Relaxed structures from a DFT study of Si on As's site next to interstitial H in BAs (F-43m)

They can include metastable forms and reference structures, such as a clean host or a free molecule. Learned potentials proposed many of the starting structures, and made any amorphous part.

A periodic cell (As127B128HSi, charge -2), relaxed in DD-r2SCAN (10.7% exact exchange):
257
Lattice="-9.5466 9.5466 9.5466 9.5466 -9.5466 9.5466 9.5466 9.5466 -9.5466" pbc="T T T"
As 8.351 8.352 -8.352
B 9.505 7.147 -7.148
B 7.147 9.505 -7.148
As 8.351 5.953 -5.953
As 13.12 5.969 -5.97
As 10.723 8.344 -5.974
As 5.952 8.352 -5.953
As 8.343 10.724 -5.974
As 5.968 13.12 -5.97
B 4.768 4.769 -4.764
B 9.537 4.761 -4.761
B 7.154 7.155 -4.769
B 11.924 7.162 -4.776
B 4.76 9.538 -4.761
B 9.543 9.544 -4.776
B 7.162 11.925 -4.776
As 8.352 3.572 -3.572
As 13.126 3.58 -3.581
As 5.964 5.965 -3.577
As 10.736 5.963 -3.58
As 3.571 8.353 -3.572
As 8.351 8.351 -3.581
As 5.963 10.737 -3.58
As 3.58 13.127 -3.581
B 4.772 2.386 -2.386
B 9.545 2.381 -2.382
B 2.385 4.773 -2.386
B 7.16 4.773 -2.383
B 11.932 4.773 -2.387
B 4.772 7.161 -2.383
B 9.546 7.16 -2.386
B 2.381 9.545 -2.382
B 7.16 9.547 -2.386
B 4.773 11.932 -2.387
As 8.351 1.191 -1.192
As 13.131 1.191 -1.192
As 5.967 3.581 -1.194
As 10.74 3.578 -1.193
As 3.581 5.967 -1.194
As 8.354 5.968 -1.193
As 1.191 8.352 -1.192
As 5.967 8.355 -1.193
As 3.577 10.741 -1.193
As 1.191 13.131 -1.192
B 0.406 0.407 -0.408
B 4.774 0.007 -0.004
B 9.546 0.001 -0.001
B 14.323 -0.004 0.002
B 2.432 2.432 0.02
B 7.16 2.389 0.001
B 11.935 2.385 -0.001
B 16.699 2.378 -0.002
B 0.006 4.775 -0.004
B 4.794 4.794 0.002
B 9.548 4.773 0
B 2.388 7.16 0.001
B 7.168 7.169 0.003
B 0 9.546 -0.001
B 4.772 9.549 0
B 2.384 11.935 -0.001
B 2.377 16.699 -0.002
As 8.352 -1.19 1.189
As 13.128 -1.196 1.195
As 1.242 1.243 1.223
As 5.966 1.195 1.193
As 10.741 1.193 1.193
As 15.521 1.178 1.201
As 3.612 3.612 1.194
As 8.354 3.581 1.194
As 13.13 3.576 1.192
As 1.194 5.967 1.193
As 5.979 5.979 1.194
As 10.74 5.966 1.193
As -1.19 8.352 1.189
As 3.581 8.354 1.194
As 8.357 8.358 1.198
As 1.192 10.741 1.193
As 5.965 10.741 1.193
As -1.197 13.128 1.195
As 3.575 13.13 1.192
As 1.177 15.521 1.201
B 4.766 -2.382 2.382
B 9.544 -2.38 2.379
B 14.314 -2.394 2.394
B 2.382 -0.001 2.396
B 7.159 0.004 2.386
B 11.933 -0.001 2.387
B -0.002 2.383 2.396
B 4.779 2.394 2.39
B 9.548 2.386 2.386
B 14.323 2.377 2.384
B -2.383 4.767 2.382
B 2.393 4.78 2.39
B 7.164 4.778 2.39
B 11.937 4.77 2.382
B 0.003 7.16 2.386
B 4.777 7.165 2.39
B 9.555 7.162 2.388
B -2.38 9.544 2.379
B 2.386 9.548 2.386
B 7.161 9.555 2.388
B -0.002 11.933 2.387
B 4.769 11.937 2.382
B -2.394 14.315 2.394
B 2.377 14.323 2.384
As 8.353 -3.57 3.569
As 5.963 -1.191 3.577
As 10.739 -1.193 3.579
As 3.581 1.193 3.581
As 8.354 1.195 3.581
As 13.126 1.19 3.583
As 1.193 3.582 3.581
As 5.971 3.582 3.584
As 10.741 3.579 3.579
As -1.191 5.964 3.577
As 3.582 5.971 3.584
As 8.356 5.972 3.583
As 13.126 5.964 3.577
As -3.571 8.354 3.569
As 1.194 8.354 3.581
As 5.971 8.357 3.583
As -1.194 10.74 3.579
As 3.579 10.741 3.579
As 1.19 13.127 3.583
As 5.964 13.127 3.577
B 4.769 -4.77 4.769
B 7.157 -2.383 4.768
B 11.929 -2.387 4.775
B 4.774 0.004 4.775
B 9.546 0.001 4.773
B 2.387 2.387 4.774
B 7.163 2.39 4.778
B 11.933 2.385 4.773
B -4.771 4.77 4.769
B 0.003 4.775 4.775
B 4.775 4.776 4.778
B 9.55 4.773 4.772
B -2.384 7.157 4.768
B 2.389 7.164 4.778
B 7.163 7.164 4.783
B 0 9.547 4.773
B 4.773 9.551 4.772
B -2.388 11.93 4.775
B 2.385 11.934 4.773
As 8.354 -5.938 5.94
As -5.939 8.355 5.94
As 5.96 -3.574 5.965
As 10.738 -3.581 5.963
As 3.574 -1.191 5.964
As 8.352 -1.193 5.966
As 1.191 1.191 5.964
As 5.967 1.194 5.969
As 10.739 1.194 5.968
As -1.192 3.575 5.964
As 3.579 3.58 5.968
As 8.354 3.584 5.971
As -3.575 5.961 5.965
As 1.194 5.968 5.969
As 5.968 5.969 5.972
As 10.739 5.97 5.964
As -1.194 8.353 5.966
As 3.584 8.355 5.971
As 8.364 8.364 5.964
As -3.582 10.738 5.963
As 1.193 10.739 5.968
As 5.969 10.74 5.964
B 7.155 -4.766 7.147
B -4.767 7.156 7.147
B 4.768 -2.382 7.156
B 9.545 -2.388 7.158
B 2.384 0.001 7.159
B 7.16 0.001 7.16
B 0.001 2.385 7.159
B 4.773 2.386 7.163
B 9.547 2.388 7.161
B -2.383 4.768 7.156
B 2.386 4.773 7.163
B 7.161 4.777 7.169
B 11.933 4.774 7.158
B 0 7.161 7.16
B 4.776 7.161 7.169
B 9.543 7.155 7.163
B -2.388 9.546 7.158
B 2.388 9.548 7.161
B 7.155 9.544 7.163
B 4.774 11.933 7.158
As 10.731 -5.967 8.341
As -5.968 10.732 8.341
As 5.967 -5.965 8.352
As 3.578 -3.578 8.352
As 8.352 -3.583 8.35
As 1.192 -1.193 8.354
As 5.965 -1.193 8.352
As -1.193 1.193 8.354
As 3.577 1.193 8.354
As 8.354 1.194 8.353
As -3.579 3.578 8.352
As 1.192 3.578 8.354
As 5.963 3.58 8.357
As -5.966 5.967 8.352
As -1.194 5.965 8.352
As 3.58 5.964 8.357
As 8.345 5.976 8.367
As 5.976 8.346 8.367
As -3.583 8.352 8.35
As 1.194 8.354 8.353
B 4.772 -4.773 9.542
B 2.386 -2.386 9.546
B 7.161 -2.388 9.543
B 0.001 0.001 9.549
B 4.773 -0.001 9.547
B -2.387 2.387 9.546
B 7.16 2.386 9.547
B -4.774 4.773 9.542
B -0.002 4.773 9.547
B 9.542 4.776 9.549
B -2.389 7.161 9.543
B 2.385 7.16 9.547
B 2.38 2.381 9.55
B 4.759 4.759 9.556
B 7.147 7.148 9.587
As 8.356 -5.974 10.734
As 5.968 -3.583 10.737
As 3.578 -1.192 10.742
As 1.191 1.191 10.746
As 5.967 1.193 10.738
As -1.193 3.579 10.742
As 3.571 3.571 10.743
As -3.583 5.968 10.737
As 1.193 5.968 10.738
As 5.952 5.953 10.741
As -5.975 8.357 10.734
B 4.776 -2.389 11.929
B 2.387 -0.002 11.939
B -0.002 2.388 11.939
B 4.77 2.378 11.934
B -2.39 4.777 11.929
B 2.377 4.771 11.934
As 1.186 -1.185 13.136
As -1.186 1.187 13.136
As 3.574 1.2 13.132
As 1.2 3.574 13.132
As 5.961 3.576 13.129
As 3.575 5.962 13.129
B 2.393 -2.385 14.313
B 0.02 0.02 14.336
B 4.788 -0.004 14.298
B -2.386 2.394 14.313
B 2.366 2.366 14.334
B -0.004 4.789 14.298
Si 1.194 1.194 15.503
As 3.568 3.569 15.506
B 2.413 -0.007 16.632
B -0.007 2.413 16.632
As 1.252 -1.216 17.836
As -1.217 1.252 17.836
H 1.094 1.094 17.994

A periodic cell (As127B128HSi), relaxed in r2SCAN:
257
Lattice="-9.569 9.569 9.569 9.569 -9.569 9.569 9.569 9.569 -9.569" pbc="T T T"
As 8.37 8.372 -8.37
B 7.175 9.57 -7.175
As 13.157 5.979 -5.979
As 5.979 8.373 -5.979
As 10.745 8.352 -5.98
As 8.371 10.765 -5.979
B 4.783 4.785 -4.784
B 9.568 4.783 -4.784
B 7.175 7.176 -4.784
B 11.96 7.174 -4.784
B 4.784 9.569 -4.784
B 9.566 9.566 -4.784
As 3.588 3.589 -3.588
As 8.372 3.588 -3.587
As 13.157 3.588 -3.587
As 5.979 5.98 -3.587
As 10.764 5.979 -3.586
As 3.588 8.372 -3.587
As 8.371 8.372 -3.587
As 5.98 10.765 -3.588
As 3.589 13.156 -3.589
B 9.568 2.392 -2.392
B 14.353 2.393 -2.391
B 2.393 4.785 -2.391
B 7.176 4.785 -2.392
B 11.96 4.784 -2.391
B 4.785 7.177 -2.391
B 9.568 7.176 -2.391
B 2.393 9.568 -2.392
B 7.176 9.57 -2.392
B 4.785 11.961 -2.392
B 2.395 14.351 -2.391
As 8.372 1.195 -1.196
As 13.156 1.198 -1.194
As 5.98 3.588 -1.197
As 10.763 3.588 -1.195
As 3.59 5.981 -1.193
As 8.371 5.98 -1.194
As 1.196 8.373 -1.195
As 5.981 8.374 -1.196
As 3.589 10.765 -1.195
As 1.206 13.157 -1.185
As 3.59 15.544 -1.198
As 1.195 17.941 -1.196
B 9.568 0.001 0.002
B 14.352 0.004 0.005
B 2.384 2.389 -0.008
B 7.17 2.392 -0.001
B 11.96 2.393 0.001
B 0.001 4.785 0.001
B 4.793 4.786 0.003
B 9.564 4.78 0.001
B 2.393 7.177 0.002
B 7.175 7.179 0
B 0 9.568 0.001
B 4.785 9.569 0.001
B 2.398 11.961 0.007
B 0.001 14.351 0.004
B 2.387 16.736 -0.004
As 5.971 1.142 1.142
As 8.372 -1.195 1.198
As 13.156 -1.196 1.197
As 1.187 1.191 1.193
As 10.763 1.198 1.198
As 15.549 1.198 1.198
As -1.197 3.589 1.196
As 3.574 3.597 1.183
As 8.366 3.59 1.206
As 13.156 3.589 1.197
As 1.199 5.981 1.199
As 5.987 5.985 1.204
As 10.764 5.98 1.196
As -1.196 8.372 1.197
As 3.589 8.374 1.198
As 8.374 8.376 1.196
As 1.196 10.765 1.198
As 5.981 10.765 1.197
As -1.198 13.156 1.197
As 3.592 13.156 1.201
As 1.193 15.544 1.198
B 4.649 2.234 2.257
B 9.568 -2.392 2.393
B 14.352 -2.392 2.393
B 2.356 -0.037 2.384
B 7.17 0.002 2.394
B 11.96 0 2.393
B -0.003 2.391 2.392
B 9.567 2.394 2.394
B 14.352 2.393 2.393
B -2.393 4.785 2.392
B 2.394 4.786 2.402
B 7.191 4.804 2.398
B 11.961 4.785 2.393
B 0.001 7.177 2.393
B 4.785 7.179 2.394
B 9.582 7.191 2.391
B -2.392 9.569 2.392
B 2.392 9.569 2.393
B 7.178 9.57 2.393
B -0.001 11.961 2.393
B 4.787 11.961 2.395
B 2.392 14.352 2.394
B -0.012 16.733 2.393
H 5.465 2.622 3.074
As 8.373 -3.588 3.589
As 13.156 -3.587 3.589
As 5.978 -1.198 3.587
As 10.763 -1.194 3.589
As 3.534 1.142 3.579
As 8.365 1.214 3.594
As 13.156 1.196 3.589
As 1.194 3.588 3.588
As 10.765 3.59 3.59
As -1.196 5.98 3.588
As 3.595 5.985 3.596
As 8.394 6.003 3.592
As -3.588 8.373 3.588
As 1.196 8.374 3.589
As 5.982 8.375 3.59
As -1.197 10.765 3.589
As 3.588 10.765 3.59
As 1.195 13.156 3.59
As -1.204 15.543 3.589
Si 6.188 3.819 3.797
B 4.785 -4.785 4.786
B 9.569 -4.784 4.785
B 7.176 -2.391 4.785
B 11.96 -2.391 4.785
B 4.785 0.002 4.779
B 9.563 0.004 4.78
B -2.393 2.393 4.785
B 2.391 2.392 4.779
B 7.204 2.427 4.813
B 11.961 2.392 4.785
B 0 4.785 4.785
B 4.789 4.804 4.8
B 9.58 4.792 4.792
B 14.353 4.781 4.781
B -2.392 7.176 4.783
B 2.391 7.179 4.784
B 7.182 7.187 4.791
B -4.783 9.57 4.784
B -0.001 9.57 4.784
B 4.784 9.57 4.786
B -2.393 11.961 4.785
B 2.392 11.961 4.786
As 8.372 -5.98 5.98
As 5.98 -3.588 5.981
As 10.765 -3.587 5.982
As 3.59 -1.195 5.981
As 8.371 -1.193 5.979
As 1.196 1.195 5.98
As 5.985 1.214 5.973
As 10.765 1.196 5.982
As -1.196 3.588 5.981
As 3.597 3.59 5.975
As 8.405 3.596 6.013
As -3.588 5.974 5.974
As 1.197 5.98 5.98
As 5.984 6.003 6.003
As 10.773 5.985 5.984
As -5.979 8.372 5.978
As -1.195 8.372 5.979
As 3.587 8.376 5.983
As 8.376 8.38 5.984
As -3.588 10.765 5.98
As 1.195 10.765 5.982
As 5.98 10.767 5.982
B 9.566 -7.177 7.175
B 7.177 -4.784 7.178
B 4.785 -2.392 7.177
B 9.568 -2.39 7.176
B 2.393 0.001 7.177
B 7.172 0.004 7.172
B 0 2.392 7.177
B 4.785 2.394 7.176
B 9.588 2.392 7.196
B -2.392 4.783 7.176
B 2.393 4.78 7.173
B 7.184 4.792 7.189
B -4.785 7.165 7.165
B 0 7.176 7.177
B 4.782 7.191 7.191
B 9.57 7.178 7.178
B -2.393 9.566 7.174
B 2.391 9.571 7.178
B 7.175 9.572 7.179
B -4.786 11.96 7.175
As 8.37 -8.371 8.373
As 5.98 -5.979 8.373
As 10.76 -5.981 8.369
As 3.588 -3.588 8.373
As 8.373 -3.587 8.373
As 1.196 -1.196 8.373
As 5.981 -1.194 8.371
As -1.196 1.196 8.373
As 3.59 1.198 8.372
As 8.373 1.196 8.374
As -3.588 3.587 8.373
As 1.197 3.588 8.372
As 5.982 3.59 8.374
As -1.195 5.979 8.373
As 3.587 5.98 8.373
As 8.376 5.985 8.381
As -3.589 8.352 8.354
As 1.195 8.373 8.374
As 5.98 8.38 8.381
As -5.984 10.76 8.365
B -4.793 9.532 9.534
B 7.175 -7.175 9.57
B 4.784 -4.784 9.569
B 2.392 -2.392 9.569
B 7.176 -2.391 9.568
B 0.001 0.002 9.568
B 4.784 0 9.568
B -2.392 2.392 9.569
B 2.393 2.393 9.568
B 7.176 2.392 9.569
B -4.783 4.783 9.57
B 0.001 4.784 9.569
B 4.784 4.785 9.569
B -2.392 7.174 9.568
B 2.391 7.177 9.569
B 7.175 7.18 9.573
B 9.563 9.567 9.566
As 5.98 -3.587 10.764
As 3.589 -1.195 10.764
As 1.197 1.198 10.765
As 5.98 1.196 10.765
As -1.196 3.588 10.765
As 3.588 3.589 10.765
As -3.588 5.979 10.765
As 1.195 5.981 10.765
As 5.979 5.981 10.767
As -5.989 8.358 10.758
B 4.785 -2.392 11.961
B 2.396 0.004 11.961
B 0 2.393 11.961
B 4.784 2.393 11.961
B -2.392 4.784 11.962
B 2.392 4.785 11.961
B 7.172 4.781 11.962
B -4.787 7.173 11.96
As 5.98 -5.982 13.156
As 3.589 -3.588 13.156
As 1.203 -1.189 13.158
As -1.196 1.198 13.157
As 3.59 1.198 13.157
As -3.588 3.588 13.159
As 1.196 3.589 13.157
As 5.978 3.587 13.158
B 2.396 -2.389 14.353
B 0.001 0.004 14.353
B -2.392 2.393 14.354
B 2.392 2.394 14.353
As 1.195 1.198 15.548
B 2.389 -0.002 16.741

A periodic cell (As127B128HSi, charge -2), relaxed in r2SCAN:
257
Lattice="-9.569 9.569 9.569 9.569 -9.569 9.569 9.569 9.569 -9.569" pbc="T T T"
As 8.372 8.373 -8.374
B 9.527 7.166 -7.166
As 8.371 5.968 -5.968
As 13.15 5.983 -5.983
As 5.967 8.372 -5.968
As 10.748 8.364 -5.988
As 8.363 10.75 -5.988
As 5.982 13.151 -5.983
B 4.779 4.78 -4.776
B 9.559 4.772 -4.772
B 7.171 7.172 -4.78
B 11.952 7.179 -4.787
B 4.771 9.561 -4.772
B 9.565 9.567 -4.787
B 7.178 11.953 -4.787
As 8.371 3.581 -3.581
As 13.156 3.589 -3.589
As 5.978 5.979 -3.586
As 10.761 5.977 -3.588
As 3.579 8.373 -3.581
As 8.37 8.371 -3.589
As 5.976 10.762 -3.588
As 3.587 13.158 -3.589
B 4.783 2.391 -2.391
B 9.566 2.387 -2.387
B 14.354 2.392 -2.394
B 2.39 4.784 -2.391
B 7.176 4.784 -2.389
B 11.959 4.785 -2.393
B 4.783 7.177 -2.389
B 9.568 7.177 -2.392
B 2.386 9.568 -2.387
B 7.176 9.569 -2.392
B 4.783 11.96 -2.393
As 8.37 1.194 -1.195
As 13.161 1.194 -1.195
As 5.98 3.59 -1.197
As 10.765 3.586 -1.196
As 3.589 5.981 -1.197
As 8.373 5.982 -1.195
As 1.193 8.372 -1.195
As 5.981 8.374 -1.195
As 3.585 10.766 -1.196
As 1.193 13.162 -1.195
B 4.785 0.007 -0.004
B 9.567 0.001 -0.001
B 14.355 -0.004 0.002
B 2.436 2.437 0.019
B 7.176 2.394 0.001
B 11.962 2.39 -0.001
B 16.737 2.384 -0.002
B 0.006 4.786 -0.004
B 4.804 4.805 0.003
B 9.57 4.784 0
B 2.393 7.177 0.001
B 7.184 7.185 0.003
B 0 9.569 -0.001
B 4.783 9.571 0
B 2.389 11.964 -0.001
B 2.382 16.738 -0.002
As 8.371 -1.193 1.193
As 13.158 -1.199 1.198
As 1.244 1.246 1.227
As 5.979 1.197 1.196
As 10.765 1.195 1.196
As 15.556 1.181 1.203
As 3.619 3.62 1.197
As 8.373 3.589 1.197
As 13.16 3.584 1.195
As 1.196 5.981 1.196
As 5.992 5.993 1.197
As 10.765 5.98 1.196
As -1.194 8.372 1.193
As 3.588 8.374 1.197
As 8.376 8.377 1.201
As 1.194 10.766 1.196
As 5.979 10.766 1.196
As -1.2 13.159 1.198
As 3.583 13.161 1.195
As 1.18 15.557 1.203
B 4.777 -2.388 2.388
B 9.565 -2.386 2.385
B 14.348 -2.399 2.399
B 2.388 -0.001 2.403
B 7.176 0.004 2.392
B 11.96 -0.001 2.392
B 16.733 -0.041 2.403
B -0.002 2.389 2.403
B 4.79 2.4 2.395
B 9.569 2.392 2.392
B 14.355 2.383 2.39
B -2.389 4.778 2.388
B 2.398 4.791 2.395
B 7.181 4.789 2.396
B 11.964 4.781 2.388
B 0.003 7.177 2.392
B 4.788 7.182 2.396
B 9.577 7.178 2.394
B 2.391 9.571 2.392
B 7.177 9.578 2.394
B -0.002 11.962 2.392
B 4.78 11.965 2.388
B -2.4 14.349 2.399
B 2.382 14.357 2.39
As 8.372 -3.579 3.578
As 5.977 -1.194 3.586
As 10.764 -1.196 3.587
As 3.589 1.196 3.59
As 8.372 1.197 3.59
As 13.156 1.193 3.592
As 1.195 3.591 3.59
As 5.984 3.591 3.593
As 10.765 3.588 3.587
As -1.195 5.978 3.586
As 3.59 5.985 3.593
As 8.375 5.986 3.592
As 13.156 5.979 3.586
As 1.196 8.374 3.59
As 5.984 8.376 3.592
As -1.197 10.765 3.587
As 3.586 10.766 3.587
As 1.192 13.158 3.592
As 5.977 13.157 3.586
B 4.78 -4.781 4.78
B 7.173 -2.389 4.78
B 11.957 -2.393 4.786
B 4.785 0.004 4.786
B 9.568 0.001 4.785
B 2.392 2.393 4.786
B 7.179 2.395 4.789
B 11.96 2.391 4.784
B 0.003 4.786 4.786
B 4.786 4.787 4.79
B 9.572 4.784 4.783
B -2.39 7.174 4.78
B 2.394 7.181 4.789
B 7.18 7.181 4.795
B -0.001 9.569 4.785
B 4.783 9.573 4.783
B -2.394 11.958 4.786
B 2.39 11.962 4.784
As 8.374 -5.953 5.955
As 5.974 -3.583 5.979
As 10.763 -3.59 5.977
As 3.582 -1.194 5.978
As 8.371 -1.196 5.98
As 1.193 1.194 5.978
As 5.981 1.197 5.983
As 10.763 1.197 5.982
As -1.195 3.583 5.978
As 3.587 3.588 5.982
As 8.373 3.593 5.985
As -3.584 5.975 5.979
As 1.196 5.982 5.983
As 5.982 5.983 5.986
As 10.764 5.983 5.978
As -5.954 8.375 5.955
As -1.197 8.372 5.98
As 3.592 8.374 5.985
As 8.383 8.384 5.978
As -3.591 10.764 5.977
As 1.195 10.764 5.982
As 5.982 10.765 5.978
B 7.172 -4.778 7.164
B 4.779 -2.388 7.173
B 9.567 -2.393 7.175
B 2.389 0.001 7.176
B 7.177 0.001 7.177
B 0 2.391 7.176
B 4.783 2.392 7.18
B 9.569 2.394 7.178
B -2.389 4.78 7.173
B 2.391 4.784 7.18
B 7.177 4.788 7.186
B 11.96 4.786 7.175
B -4.779 7.173 7.164
B -0.001 7.178 7.177
B 4.787 7.178 7.186
B 9.565 7.171 7.179
B -2.395 9.568 7.175
B 2.393 9.57 7.178
B 7.17 9.566 7.179
As 5.98 -5.978 8.372
As 10.756 -5.982 8.361
As 3.585 -3.587 8.372
As 8.371 -3.591 8.37
As 1.194 -1.195 8.374
As 5.978 -1.196 8.372
As -1.196 1.195 8.374
As 3.585 1.195 8.374
As 8.373 1.197 8.373
As -3.588 3.587 8.372
As 1.194 3.586 8.374
As 5.976 3.589 8.377
As -5.98 5.981 8.372
As -1.197 5.979 8.372
As 3.587 5.978 8.377
As 8.364 5.99 8.386
As -3.592 8.372 8.37
As 1.196 8.374 8.373
As 5.989 8.366 8.386
As -5.983 10.757 8.361
B 9.969 -9.168 9.167
B 4.783 -4.784 9.564
B 2.391 -2.392 9.569
B 7.177 -2.393 9.565
B 0 0.001 9.572
B 4.783 -0.001 9.569
B -2.393 2.392 9.569
B 2.385 2.386 9.573
B 7.176 2.391 9.569
B -4.785 4.784 9.564
B -0.002 4.784 9.569
B 4.77 4.771 9.579
B 9.564 4.788 9.571
B -2.395 7.178 9.565
B 2.39 7.177 9.569
B 7.165 7.166 9.608
As 8.375 -5.988 10.759
As 5.981 -3.591 10.763
As 3.586 -1.195 10.767
As 1.193 1.194 10.771
As 5.98 1.197 10.764
As -1.196 3.587 10.767
As 3.579 3.58 10.768
As -3.592 5.982 10.763
As 1.195 5.982 10.764
As 5.967 5.968 10.766
As -5.989 8.377 10.759
B 4.787 -2.395 11.958
B 2.392 -0.002 11.967
B 7.182 -0.002 11.954
B -0.003 2.393 11.967
B 4.781 2.384 11.962
B -2.396 4.788 11.957
B 2.382 4.782 11.962
As 5.989 -1.195 13.147
As 1.188 -1.188 13.167
As -1.189 1.189 13.167
As 3.581 1.203 13.164
As 1.202 3.582 13.164
As 5.975 3.585 13.16
As 3.583 5.976 13.16
B 4.786 -4.788 14.349
B 2.398 -2.391 14.347
B 4.798 -0.004 14.332
B -2.392 2.399 14.347
B -0.005 4.8 14.332
B 0.021 0.022 14.371
B 2.369 2.37 14.369
Si 1.196 1.197 15.54
As 3.576 3.577 15.543
B 2.415 -0.005 16.67
B -0.006 2.417 16.671
As 1.254 -1.22 17.879
As -1.221 1.255 17.879
H 1.09 1.091 18.041
